{"compound": "orthorhombic Co6 Ge1 Mn4 Si1", "space_group": "Amm2", "method": "r²SCAN", "mean distance from Ge to its 8 nearest neighbours [Å]": 2.436}
{"compound": "monoclinic Hf2 In1", "space_group": "P21/m", "method": "GGA-PBEsol", "remark": "doubtful: it relaxed to a cell whose proportions differ from the given one's by over 8%", "elastic Debye temperature [K]": 242.8}
{"compound": "tetragonal Al1 Mo2 W1", "space_group": "P42/mmc", "method": "GGA-PBEsol", "volume [Å³/atom]": 15.0}
{"compound": "monoclinic Ga1 In1 Se2", "space_group": "C2/m", "method": "HSE06+D3", "theoretical band gap [eV]": 1.52}